Calculated properties

Calculations on BiS6Sb3 (R3m) with r2SCAN+D3(BJ) yield a calculated bandgap of 0.45 eV.

Calculations on GeN2OSi (P21) (-1% isotropic strain within the (100) plane) with HSE06@PBE yield a calculated bandgap of 5.46 eV.

With PBE+D3(BJ), we obtain for PtS2 (P-3m1) (-1.5% uniaxial strain along [11-20], other dimensions held) a strain energy of 2.934 meV per atom and a uniaxial stress (+ tensile, − compressive) of -3.564 GPa.

Calculations on WC-type zirconium monotelluride (+1.5% isotropic strain within the (0001) plane) with PBE (remark: doubtful) yield an electronic density of states near the Fermi level (within about 0.2 eV) of 0.180 states/eV per atom.